compound, space group, case, theory, result
WGe2, I4/mmm, "Ag_{Ge} center, 1 in every 18 substituted", DFT (r2SCAN), substitutional energy 1.5 eV
Y3PTe2, -, "slab cut parallel to the (10-10) plane, around 11 Å in thickness, indices relative to the ordered structure's axes, outermost Te exchanged for S", MVS, WF 3.3 eV